Q: What does r2SCAN give for Gd1 I3 O9 (space group #14)?
A: The μ_Gd is 6.88 Bohr magnetons.

Q: What does r2SCAN give for Y3Np2O10 (space group C2/m)?
A: The μ_Np is 1.49 Bohr magnetons.